Computed values

MnNi$_{2}$ [I4/mmm, tetragonal] by SevenNet-l3i5 (machine-learned potential) (remark: not the ground state) → arithmetic mean of the Voigt and Reuss shear moduli 106.8 GPa, aggregate Young's modulus Y (VRH) 276.0 GPa, single-crystal elastic constant C11 354.8 GPa, single-crystal elastic constant C12 117.9 GPa, single-crystal elastic constant C13 174.0 GPa, single-crystal elastic constant C33 358.7 GPa
CaCuOTe [Pmmm, orthorhombic] by PBE → cell volume per atom 23 Å³/atom
rutile SnO2 [P42/mnm], +1.2% biaxial strain in the (001) plane by rigid-ion Morse (force field) → E(ε) − E(0) 4.288 meV/atom, mean in-plane stress (negative in compression) 4.698 GPa
Ag6SiCrO8 [R3, No. 146], on the lattice of Ag6SiMoO8 by PBE (remark: doubtful) → hole effective mass (harmonic mean over directions) 4.275 m0